Calculations on a Mn interstitial in Ta4N3 [#139] (vacancy-ordered B1 superstructure) with optB86b-vdW on r2SCAN geometries (remark: not checked against measurements) yield a dissolution energy of Mn, referenced to bulk Mn of 4.44 eV.
With PW6B95-D3(BJ)//ωB97X-D3(BJ), we obtain for the gas-phase reaction of Pt(CH3)2(cod) and Zn(C2H5)2 yielding Pt(C2H5)(CH3)(cod) and Zn(C2H5)(CH3) (cod: 1,5-cyclooctadiene) (remark: not checked against measurements) a ΔrH(298 K) of -11.5 kJ mol⁻¹.
With harmonic transition-state theory on r2SCAN+rVV10//rev-vdW-DF2, we obtain for the reaction MoH2Cp2* → MoHCp2* + H* on Mo(110) precovered with 1.1 (Cp) per nm² (1.75 nm² cell) (remark: the same calculation in rev-vdW-DF2 missed its lab check on clean surfaces' barriers; an adsorbate's ring lies on the surface, and has nearly left its metal; it may split as it lands; may be too fast, as any rise to the separated fragments isn't counted) a log10 kf(200 °C) in s⁻¹ of 12.0, a log10 kf(300 °C) in s⁻¹ of 12.2 and a log10 kf(400 °C) in s⁻¹ of 12.4.
Calculations on vacancy-mediated migration of Li in OsAl [#221] (replacing osmium, with an osmium-site vacancy as its partner) with PBEsol on r2SCAN geometries (remark: not checked against measurements; an upper bound; activation energies built on it missed their lab check) yield a migration energy for three-dimensional diffusion of 3.02 eV and a highest transition-state energy among the impurity hops, referenced to the ground-state impurity–vacancy complex of 1.22 eV.
Calculations on a B atom (in BCl2; bonded to 2 Cl, and to F of the surface) of reacted BCl3 (split into BCl2F (with F from the slab, with no bond to the surface) and Cl (on Al)) on AlN(10-10), with one F on each top Al and one H on each top N (adsorbate coverage of 1.08 per nm²) with HSE06 ΔSCF on r2SCAN+rVV10 geometries (remark: its lab check passed, but had no case like this; other products may be lower) yield a B 1s BE (vs. E_vac of the adsorbate-free surface, one-point calibration to experiment) of 200.28 eV.
With optB88-vdW//rev-vdW-DF2, we obtain for the reaction H2* → 2 H* on Si-terminated NiSi2(111) precovered with 7.8 Cl per nm² (1.15 nm² cell) (remark: not checked against measurements) a reaction energy for separately adsorbed reactants and products of 0.41 eV.
Calculations on Mg on Zr's site next to N on O's site in monoclinic ZrO2 [P21/c] (charge +3, at a 3-fold site of O, C1 symmetry, local vibrational mode: the 2nd highest of 3, mainly a stretch of O-N) with DFT (r2SCAN) (remark: its lab check passed, but had no case like this) yield a harmonic ¹⁴N → ¹⁵N isotope shift for the defect N atom of -25.2 cm-1 and a harmonic wavenumber shift Δν for ¹⁸O-for-¹⁶O substitution at one oxygen atom 1.27 Å from the defect's nitrogen of -21.0 cm-1.
With r2SCAN+rVV10, we obtain for CaTiO3 perovskite, Ca site shared with 1 Bi and 1 K per 8 formula units (lowest-total-energy arrangement found, relaxed lattice and positions, Pmm2, c ≥ b ≥ a in pseudocubic axes) (remark: not checked against measurements; functionals give different space groups) a lattice parameter a of 3.805 Å, a b lattice parameter of 3.844 Å, a unit cell parameter c of 3.904 Å and a V per formula unit of 57.09 Å^3.
With HISS, we obtain for Fe on Si's site near the interface of pseudomorphic Si0.75Ge0.25 on Si(001) (depth 2.1 Å in Si0.75Ge0.25 from interface 1, 4 Si nearest neighbours) (remark: one site in one model; one charge is only metastable) a Fermi level position above the Si0.75Ge0.25 VBM where the stable charge state changes between +1 and 0 of -0.04 eV.
Calculations on the reaction Sr* + 2 F* + 2 CH3OH(g) → Sr vacancy + Sr(OCH3)2(g) + 2 HF(g) at a top Sr atom (originally bonded to 7 F) on (111) surface of SrF2 (surface area of 1.29 nm² per cell) with rev-vdW-DF2//r2SCAN+rVV10 (remark: r2SCAN+rVV10 missed its lab check on which materials etch) yield a net reaction energy per atom removed of 7.60 eV.
With ωB97M-V//r2SCAN+rVV10, we obtain for SOCl2 on H-terminated Si(111), all top-layer Si dangling bonds capped by H (molecularly adsorbed at 0.87 per nm²) (remark: not checked against measurements; at best metastable, as a reacted form is lower in r2SCAN+rVV10) an E_ads (negative for stable adsorption) of -0.35 eV.
Calculations on interstitial Pt in GaAl3P4 [P-43m] (an ordered alloy) with r2SCAN with HSE06 band edges (remark: a lower state may be missing; spin-orbit coupling matters here, and is left out; less sure for a partly filled d or f shell) yield a donor level (+/0) above Ev of 0.57 eV and a donor level (+/0) below Ec of 1.73 eV.
Calculations on gaseous Se(SiMe3)Cl (name: chloro(trimethylsilyl)selenium) with binary-encounter-Bethe (BEB) theory on G0W0 levels//ωB97X-D3(BJ) (remark: this method missed its lab check) yield a peak total electron-impact ionisation cross-section of 21.1 Å².
With r2SCAN+rVV10//rev-vdW-DF2, we obtain for the step Al(CH3)2* + ZrBr4* → Al(CH3)2Br* + ZrBr3* on ZrAl3(110) (D0_23 structure, Al-terminated) (remark: the same calculation in rev-vdW-DF2 missed its lab check) a reaction barrier referenced to the separately adsorbed reactants of 0.70 eV.
Calculations on gaseous MoHCl4 (name: tetrachlorohydridomolybdenum) with binary-encounter-Bethe (BEB) theory on G0W0 levels//ωB97X-D3(BJ) (remark: not checked against measurements) yield a peak total electron-impact ionisation cross-section of 18.9 Å² and an E(σ_max) for electron-impact ionization of 69 eV.
With RPBE//r2SCAN+rVV10, we obtain for the H-terminated Ge(110) surface, one H atop each top Ge atom, after Br substitution of 2.2 H nm⁻² (surface area of 1.36 nm² per cell) (remark: r2SCAN+rVV10 missed its lab check on level shifts) a vacuum level offset between the modified and unmodified surfaces (modified minus unmodified), referenced to the bulk-like region of the slab of 0.61 eV.